Computed values

According to MACE-MPA-0 (machine-learned potential), Ga$_{4}$B$_{2}$As$_{3}$Sb$_{3}$ (space group P3m1) ((0001) biaxial strain, ε = +1.5%) has a lowest zone-centre optic mode frequency (negative when imaginary) of 29.12 cm^-1.
According to optB86b-vdW, SnSi$_{7}$ (space group Cm) (+1.6% biaxial strain parallel to (001), zero out-of-plane strain) has a computed E$_{gap}$ of 0.34 eV.